| compound | case | theory | remark | log10 of the net rate per site in s⁻¹ at 150 °C, ignoring competing reactions | log10 of the net rate per site in s⁻¹ at 250 °C, ignoring competing reactions | log10 of the net rate per site in s⁻¹ at 350 °C, ignoring competing reactions | log10 of the net rate per site in s⁻¹ at 450 °C, ignoring competing reactions |
|---|---|---|---|---|---|---|---|
| amorphous SiO2 with a methylated surface, used as a model of SiOCH, having 2.8 Si-CH3 and 1.4 OH per square nanometer | reaction OH* + MeSH → SMe* + H2O (MeSH = methanethiol), 1.45 nm² slab cell, gas phase at 10 Pa | transition-state theory on ωB97M-V//r2SCAN+rVV10 | r2SCAN+rVV10 missed its lab check on sticking probabilities; one patch of a glass that a learned potential made; the slab may have a lower form; with estimated vibrations | -14.8 | -12.0 | -10.1 | -8.7 |